Computed values

Compound  Symmetry  System  Theory  Remark  Result
monoclinic BaMg4In8  C2/m  neutral H_i center, 26-atom supercell  r²SCAN  -  density of states within about 0.4 eV of the Fermi energy 0.359 states/eV per atom
monoclinic RuRh2Pt6  C2/m  -  PBEsol+DMFT  -  calculated bandgap energy 0.00 eV
tetragonal CaIrFeGe2  I-4m2  -  HSE  doubtful: it includes the strain energy of another functional's geometry  enthalpy of formation -0.44 eV per atom
orthorhombic Ir3Ni5  Cmmm  neutral V_Ir center (next to 2 Ir and 10 Ni), 32-atom supercell  HSE  -  density of states within about 0.4 eV of the Fermi energy 0.854 states/eV per atom
monoclinic BaSbAs2  C2/m  -  WC  doubtful: it includes the strain energy of another functional's geometry  enthalpy of formation -0.61 eV per atom
monoclinic TiIrAu  C2/m  Ag_Ir center, 1/12 substitution  r²SCAN  -  cell parameter a 9.563 Å; b-axis lattice constant 3.021 Å; c 7.139 Å; avg. dopant–NN distance (12 neighbors) 2.857 Å; relative change in volume per atom 0.718 %
HfZrN2  C2/m  (010) surface, 7.9 Å film  WC  -  WF 3.83 eV
KZn4P3  R-3m  (11-20) surface, 8.0 Å film  GGA-PBEsol  -  EA 3.33 eV
Ge6SSeTe4  P1  -  HSE  -  calculated widest band gap in the vicinity of the Fermi level 0.612 eV; calculated energy separation between the highest filled and lowest empty states 0.612 eV
tetragonal Sr2Pt3AuSi4  P-4m2  neutral Pt_Au center, 40-atom supercell  optB86b-vdW  -  density of states within about 0.4 eV of the Fermi energy 0.432 states/eV per atom
tetragonal Sc4Zn  I4/mmm  Li_Zn center, 1/5 substitution  MACE-MPA-0 (machine-learned potential)  -  substitution energy 1.02 eV
monoclinic K2IrO4  C2/m  (001) facet, 11.6 Å thick film  GGA-PBEsol  -  WF 3.11 eV